Computed values

gallium aluminum nitride (GaAl7N8) in Cm, No. 8, substitutional chromium on the aluminum site, ordered alloy, 4-fold N-coordinated 4b site, mean host bond length 1.89 Å, pure-element chemical potentials; r2SCAN with HSE06 band edges (remark: not checked against measurements); formation energy for E_F in the middle of the band gap: 3.07 eV; thermodynamically stable charge state at E_F = E_VBM + E_g/2: 1 e
ZB InP, nitrogen in an interstitial position, each chemical potential set to the energy per atom of the pure element; rev-vdW-DF2 with HSE06 band edges (remark: a lower state may be missing; not checked against measurements); formation energy for E_F in the middle of the band gap: 2.56 eV; thermodynamically stable charge state at E_F = E_VBM + E_g/2: 0.00 e
ZnInGaO4 in R3m, Si on O's site, on the 3a site with 1 Zn + 3 In neighbours at a mean 2.13 Å, with the pure elements as reservoirs; r2SCAN with HSE06 band edges (remark: a lower state may be missing; an unsure finite-size correction; not checked against measurements); formation energy for E_F in the middle of the band gap: 0.21 eV; thermodynamically stable charge state at E_F = E_VBM + E_g/2: 4 e
indium aluminum arsenide (In3AlAs4) in P-43m, No. 215, substitutional phosphorus on the aluminum site, ordered structure, atoms exchanged with the bulk elements; rev-vdW-DF2 with HSE06 band edges (remark: not checked against measurements); formation energy for E_F in the middle of the band gap: 2.36 eV; thermodynamically stable charge state at E_F = E_VBM + E_g/2: 2 e
alpha-Ga2O3 in R-3c, interstitial Cr, with the pure elements as reservoirs; rev-vdW-DF2 with HSE06 band edges (remark: a lower state may be missing; an unsure finite-size correction; not checked against measurements); formation energy for E_F in the middle of the band gap: -0.52 eV; thermodynamically stable charge state at E_F = E_VBM + E_g/2: 3 e
ferroelectric LiNbO3 in R3c, No. 161, substitutional silicon on the lithium site, each chemical potential set to the energy per atom of the pure element; rev-vdW-DF2 with HSE06 band edges (remark: not checked against measurements); formation energy for E_F in the middle of the band gap: -2.51 eV; thermodynamically stable charge state at E_F = E_VBM + E_g/2: 3 e
4H-SiC, silver in an interstitial position, each chemical potential set to the energy per atom of the pure element; HSE (remark: a lower state may be missing; not checked against measurements); formation energy for E_F in the middle of the band gap: 9.76 eV; thermodynamically stable charge state at E_F = E_VBM + E_g/2: 1 e; formation energy E_f of the defect with charge +2 for a Fermi level at the top of the valence band: 7.81 eV; formation energy E_f of the defect with charge +1 for a Fermi level at the top of the valence band: 8.19 eV
CuAu-ordered GaAlAs2, substitutional bismuth on the aluminum site, ordered structure, atoms exchanged with the bulk elements; HSE (remark: not checked against measurements); formation energy for E_F in the middle of the band gap: 2.94 eV; thermodynamically stable charge state at E_F = E_VBM + E_g/2: 1 e; formation energy E_f of the defect with charge +2 for a Fermi level at the top of the valence band: 1.55 eV; formation energy E_f of the defect with charge +1 for a Fermi level at the top of the valence band: 2.02 eV; formation energy E_f of the defect with charge 0 for a Fermi level at the top of the valence band: 3.00 eV
anatase TiO2, substitutional lithium on the titanium site, each chemical potential set to the energy per atom of the pure element; r2SCAN with HSE06 band edges (remark: not checked against measurements); formation energy for E_F in the middle of the band gap: 7.70 eV; thermodynamically stable charge state at E_F = E_VBM + E_g/2: -3 e
zincblende GeSi, substitutional ruthenium on the germanium site, each chemical potential set to the energy per atom of the pure element; rev-vdW-DF2 with HSE06 band edges (remark: not checked against measurements); formation energy for E_F in the middle of the band gap: 0.78 eV; thermodynamically stable charge state at E_F = E_VBM + E_g/2: 0.00 e
yttrium aluminum nitride (YAl3N4) in Cm, No. 8, substitutional molybdenum on the yttrium site, ordered structure, atoms exchanged with the bulk elements; HSE (remark: a hybrid suits this metal reservoir poorly; not checked against measurements); formation energy for E_F in the middle of the band gap: 2.12 eV; thermodynamically stable charge state at E_F = E_VBM + E_g/2: 2 e; formation energy E_f of the defect with charge +3 for a Fermi level at the top of the valence band: -2.63 eV; formation energy E_f of the defect with charge +2 for a Fermi level at the top of the valence band: -1.62 eV; formation energy E_f of the defect with charge +1 for a Fermi level at the top of the valence band: 0.30 eV; formation energy E_f of the defect with charge 0 for a Fermi level at the top of the valence band: 3.19 eV
hafnium zirconium oxide (HfZrO4) in P21, No. 4, substitutional tungsten on the hafnium site, ordered structure, atoms exchanged with the bulk elements; HSE (remark: a hybrid suits this metal reservoir poorly; not checked against measurements); formation energy for E_F in the middle of the band gap: 5.45 eV; thermodynamically stable charge state at E_F = E_VBM + E_g/2: 2 e; formation energy E_f of the defect with charge +2 for a Fermi level at the top of the valence band: -0.29 eV; formation energy E_f of the defect with charge +1 for a Fermi level at the top of the valence band: 2.78 eV; formation energy E_f of the defect with charge 0 for a Fermi level at the top of the valence band: 6.22 eV; formation energy E_f of the defect with charge -1 for a Fermi level at the top of the valence band: 10.96 eV
2H-MoS2 in P63/mmc, As on S's site, with the pure elements as reservoirs; r2SCAN+rVV10 with HSE06 band edges (remark: not checked against measurements); formation energy for E_F in the middle of the band gap: 1.39 eV; thermodynamically stable charge state at E_F = E_VBM + E_g/2: -1 e
B4C in Cm, No. 8, cobalt in an interstitial position, each chemical potential set to the energy per atom of the pure element; HSE (remark: a lower state may be missing; a hybrid suits this metal reservoir poorly; not checked against measurements); formation energy for E_F in the middle of the band gap: 3.05 eV; thermodynamically stable charge state at E_F = E_VBM + E_g/2: 0.00 e; formation energy E_f of the defect with charge +2 for a Fermi level at the top of the valence band: 0.75 eV; formation energy E_f of the defect with charge +1 for a Fermi level at the top of the valence band: 1.34 eV; formation energy E_f of the defect with charge 0 for a Fermi level at the top of the valence band: 3.05 eV; formation energy E_f of the defect with charge -1 for a Fermi level at the top of the valence band: 5.75 eV
rhombohedral BaTiO3, substitutional chlorine on the oxygen site, each chemical potential set to the energy per atom of the pure element; HSE (remark: not checked against measurements); formation energy for E_F in the middle of the band gap: 2.02 eV; thermodynamically stable charge state at E_F = E_VBM + E_g/2: 1 e; formation energy E_f of the defect with charge +1 for a Fermi level at the top of the valence band: -0.13 eV
B-Nb2O5 in C2/c, In on Nb's site, with the pure elements as reservoirs; r2SCAN with HSE06 band edges (remark: not checked against measurements); formation energy for E_F in the middle of the band gap: 6.17 eV; thermodynamically stable charge state at E_F = E_VBM + E_g/2: -2 e
zincblende ZnTe, fluorine in an interstitial position, each chemical potential set to the energy per atom of the pure element; rev-vdW-DF2 with HSE06 band edges (remark: a lower state may be missing; not checked against measurements); formation energy for E_F in the middle of the band gap: -2.45 eV; thermodynamically stable charge state at E_F = E_VBM + E_g/2: -1 e
hawleyite (CdS), substitutional tungsten on the cadmium site, each chemical potential set to the energy per atom of the pure element; HSE (remark: a hybrid suits this metal reservoir poorly; not checked against measurements); formation energy for E_F in the middle of the band gap: 2.20 eV; thermodynamically stable charge state at E_F = E_VBM + E_g/2: 2 e; formation energy E_f of the defect with charge +4 for a Fermi level at the top of the valence band: -0.31 eV; formation energy E_f of the defect with charge +3 for a Fermi level at the top of the valence band: -0.22 eV; formation energy E_f of the defect with charge +2 for a Fermi level at the top of the valence band: 0.09 eV; formation energy E_f of the defect with charge +1 for a Fermi level at the top of the valence band: 1.88 eV
β-Si3N4 in P63/m, interstitial Al, with the pure elements as reservoirs; rev-vdW-DF2 with HSE06 band edges (remark: a lower state may be missing; not checked against measurements); formation energy for E_F in the middle of the band gap: 3.84 eV; thermodynamically stable charge state at E_F = E_VBM + E_g/2: 1 e
cubic La2O3, substitutional silicon on the lanthanum site, Wyckoff position 24d, 6 O neighbors, mean distance 2.45 Å, chemical potentials referenced to the elemental phases (Δμ_i = 0); HSE (remark: a hybrid suits this metal reservoir poorly; not checked against measurements); formation energy for E_F in the middle of the band gap: 2.53 eV; thermodynamically stable charge state at E_F = E_VBM + E_g/2: 1 e; formation energy E_f of the defect with charge +1 for a Fermi level at the top of the valence band: 0.06 eV
monoclinic ZrO2 in P21/c, interstitial C, with the pure elements as reservoirs; r2SCAN with HSE06 band edges (remark: a lower state may be missing; not checked against measurements); formation energy for E_F in the middle of the band gap: 3.75 eV; thermodynamically stable charge state at E_F = E_VBM + E_g/2: 2 e
As2Se3 in C2/m, No. 12, substitutional tungsten on the arsenic site, 4i Wyckoff site, 6 Se neighbours, mean distance 2.68 Å, chemical potentials set to the elemental phases; rev-vdW-DF2 with HSE06 band edges (remark: not checked against measurements); formation energy for E_F in the middle of the band gap: 0.48 eV; thermodynamically stable charge state at E_F = E_VBM + E_g/2: 2 e
cubic ZnSe, fluorine in an interstitial position, each chemical potential set to the energy per atom of the pure element; rev-vdW-DF2 with HSE06 band edges (remark: a lower state may be missing; not checked against measurements); formation energy for E_F in the middle of the band gap: -1.92 eV; thermodynamically stable charge state at E_F = E_VBM + E_g/2: -1 e
c-Si, substitutional sodium, each chemical potential set to the energy per atom of the pure element; HSE (remark: not checked against measurements); formation energy for E_F in the middle of the band gap: 4.29 eV; thermodynamically stable charge state at E_F = E_VBM + E_g/2: 0.00 e; formation energy E_f of the defect with charge +1 for a Fermi level at the top of the valence band: 3.86 eV; formation energy E_f of the defect with charge 0 for a Fermi level at the top of the valence band: 4.29 eV; formation energy E_f of the defect with charge -1 for a Fermi level at the top of the valence band: 5.16 eV; formation energy E_f of the defect with charge -2 for a Fermi level at the top of the valence band: 6.20 eV